crystal  space group  case  method  remark  result
Nb2TaO6  #136  -  TASK  -  electronic density of states near the Fermi level (within about 0.4 eV) 0.262 states/eV per atom
Ga2Zr  #65  Hf_Zr defect, x_Hf = 25%  r2SCAN meta-GGA  doubtful: the k-mesh, or the interpolation on it, may be too coarse  electronic density of states near the Fermi level (within about 0.4 eV) 0.320 states/eV per atom
GaIr7  #225  -  HSE06 hybrid DFT  -  electronic density of states near the Fermi level (within about 0.4 eV) 0.555 states/eV per atom
Pt2S3  #166  neutral Vac_S defect (site 3 of 3), 40-atom supercell  rMS-RPBEl  doubtful: the average over energy may be far from the value at the Fermi level itself, and can even change the other way  electronic density of states near the Fermi level (within about 0.4 eV) 0.194 states/eV per atom
V2TaTiO6  #146  neutral Ti_V defect (site 2 of 2), 40-atom supercell  r2SCAN+D3(BJ)-ATM  doubtful  electronic density of states near the Fermi level (within about 0.4 eV) 0.309 states/eV per atom; spin polarization near the Fermi level -33.87 %; net magnetic moment of the simulation cell (spin only) 14.99 Bohr magnetons; largest on-site spin moment 2.144 Bohr magnetons
TiMo4  R-3m  Sc substituting for Ti, 1 in 7  rMS-RPBEl  -  electronic density of states near the Fermi level (within about 0.4 eV) 0.604 states/eV per atom
Ca2Ag5Zn2  P4/mmm  -  r2SCAN+SOC  -  electronic density of states near the Fermi level (within about 0.4 eV) 0.367 states/eV per atom
Bi2Sc2La2P  #139  -  DFT-LDA  -  electronic density of states near the Fermi level (within about 0.4 eV) 0.867 states/eV per atom
SnGaMg14  #187  neutral Vac_Mg defect (next to 2 Ga and 10 Mg), 32-atom supercell  MS-PBEl  -  electronic density of states near the Fermi level (within about 0.4 eV) 0.404 states/eV per atom
HfTaMn2  Fm-3m  -  DFT (PBEsol)  -  electronic density of states near the Fermi level (within about 0.4 eV) 0.843 states/eV per atom; spin polarization near the Fermi level -17.83 %; largest on-site spin moment 0.300 Bohr magnetons
A15 IrMo3  -  Pb_Ir defect, x_Pb = 25%  BLYP  -  electronic density of states near the Fermi level (within about 0.4 eV) 1.017 states/eV per atom
HfScTe4  #10  Nb_Hf defect, on 1 of 4 sublattice sites  optB88-vdW  -  electronic density of states near the Fermi level (within about 0.4 eV) 0.369 states/eV per atom
In8Mg3Sr3  #71  Y_Sr defect (17-fold site), x_Y = 11.1%  r2SCAN+SOC  -  electronic density of states near the Fermi level (within about 0.4 eV) 0.345 states/eV per atom
SnCuZr  #157  neutral Vac_Sn defect (6-fold site), 27-atom supercell  HSE06 hybrid DFT  -  electronic density of states near the Fermi level (within about 0.4 eV) 0.381 states/eV per atom
InB4Sb5  #8  neutral Vac_Sb defect (next to 3 B), 30-atom supercell  DFT (PBEsol)  -  electronic density of states near the Fermi level (within about 0.4 eV) 0.153 states/eV per atom
Mo4VGeSi2  #15  -  DFT-LDA  -  electronic density of states near the Fermi level (within about 0.4 eV) 0.588 states/eV per atom
ordered W0.5Mo0.5S0.5Te1.5  #6  neutral Vac_Mo defect (8-fold site), 24-atom supercell  DFT-LDA  -  electronic density of states near the Fermi level (within about 0.4 eV) 0.491 states/eV per atom
W3Nb2Si3C8  #156  In_Nb defect (site 1 of 2), x_In = 12.5%  optB86b-vdW  -  electronic density of states near the Fermi level (within about 0.4 eV) 0.447 states/eV per atom
In8N3As5  I-4m2  neutral N vacancy (site 1 of 2), 32-atom cell  HSE06 hybrid DFT  -  electronic density of states near the Fermi level (within about 0.4 eV) 0.136 states/eV per atom
NbTa2Sb  #131  Mo_Nb defect, on 1 of 8 sublattice sites  OFR2  -  electronic density of states near the Fermi level (within about 0.4 eV) 0.475 states/eV per atom
Pt2HfSi2  #139  neutral Vac_Si defect, 25-atom supercell  MS1  -  electronic density of states near the Fermi level (within about 0.4 eV) 0.492 states/eV per atom
Al3NiTi12  #123  Cd_Al defect (site 2 of 2), on 1 of 6 sublattice sites  OFR2  -  electronic density of states near the Fermi level (within about 0.4 eV) 1.272 states/eV per atom
RhCu7  Fm-3m  -  TM  doubtful: the k-mesh, or the interpolation on it, may be too coarse  electronic density of states near the Fermi level (within about 0.4 eV) 0.499 states/eV per atom
Ru2Ba3KO9  #164  C_O defect (5-fold site), on 1 of 18 sublattice sites  r2SCAN meta-GGA  not the ground state  electronic density of states near the Fermi level (within about 0.4 eV) 0.264 states/eV per atom; spin polarization near the Fermi level 92.68 %; net magnetic moment of the simulation cell (spin only) 8 Bohr magnetons; largest on-site spin moment 1.370 Bohr magnetons
Pd2Si  #157  Ni_Pd defect (4-fold site), on 1 of 18 sublattice sites  v2-sregTM  -  electronic density of states near the Fermi level (within about 0.4 eV) 0.231 states/eV per atom
Zn5AuPdMg  #12  -  BEEF-vdW  -  electronic density of states near the Fermi level (within about 0.4 eV) 0.303 states/eV per atom
K3TiNb2O9  P-3m1  -  r2SCAN+D3(BJ)  -  electronic density of states near the Fermi level (within about 0.4 eV) 0.368 states/eV per atom
1T-VS2  P-3m1  Te substituting for V, 1 in 9  SCAN+rVV10  -  electronic density of states near the Fermi level (within about 0.4 eV) 0.338 states/eV per atom; spin polarization near the Fermi level 58.89 %; net magnetic moment of the simulation cell (spin only) 8.088 Bohr magnetons; largest on-site spin moment 1.585 Bohr magnetons
V3W3N4  P4mm  -  HSE12  -  electronic density of states near the Fermi level (within about 0.4 eV) 0.323 states/eV per atom
Sc4Nb6Ge5As  P1  middle pair  r2SCAN meta-GGA  -  electronic density of states near the Fermi level (within about 0.4 eV) 0.500 states/eV per atom; E(pair) − E(isolated defects) -0.023 eV
IrNbSr  #129  W_Nb defect, on 1 of 8 sublattice sites  r2SCAN meta-GGA  -  electronic density of states near the Fermi level (within about 0.4 eV) 0.744 states/eV per atom
Zn4AgBa2Ge3  #115  neutral Vac_Zn defect (site 2 of 3), 40-atom supercell  rev-vdW-DF2  -  electronic density of states near the Fermi level (within about 0.4 eV) 0.363 states/eV per atom